DFT results

Formula  Space group  Method  Result
Ca2YInO  P4/mmm  r2SCAN meta-GGA  mean Bader charge (Ca) 1.31 e; mean Bader charge (Y) 1.51 e; mean Bader charge (In) -2.56 e; mean Bader charge (O) -1.56 e
NpI3  Cmcm  r2SCAN+rVV10  mean Bader charge (Np) 1.80 e; mean Bader charge (I) -0.60 e
TiAuAl  P63/mmc  r2SCAN meta-GGA  mean Bader charge (Ti) 1.29 e; mean Bader charge (Au) -2.82 e; mean Bader charge (Al) 1.53 e
RbCaPuCl6  P-31c  r2SCAN+U  mean Bader charge (Rb) 0.90 e; mean Bader charge (Ca) 1.60 e; mean Bader charge (Pu) 2.07 e; mean Bader charge (Cl) -0.76 e
NiRuGe4  I4/mcm  r2SCAN meta-GGA  mean Bader charge (Ni) -0.07 e; mean Bader charge (Ru) -0.50 e; mean Bader charge (Ge) 0.14 e
cristobalite-type BPO4  I-4  r2SCAN meta-GGA  mean Bader charge (B) 2.47 e; mean Bader charge (P) 3.93 e; mean Bader charge (O) -1.60 e
Li2RhGe2  R-3m  r2SCAN meta-GGA  mean Bader charge (Li) 0.85 e; mean Bader charge (Rh) -0.98 e; mean Bader charge (Ge) -0.36 e
CrNi3Pt  C2/m  r2SCAN meta-GGA  mean Bader charge (Cr) 0.87 e; mean Bader charge (Ni) 0.02 e; mean Bader charge (Pt) -0.91 e